Compound & Symmetry & System & Method & Static permittivity entered in the AMSET transport calculation & Effective polar-mode energy Epo [meV] \\
\hline
chalcopyrite CuAlS2 & I-42d & temperature: 600, carriers: electrons, doping: 19 & phonons at Γ and the response to a field (r2SCAN+rVV10) & 7.9 & 54 \\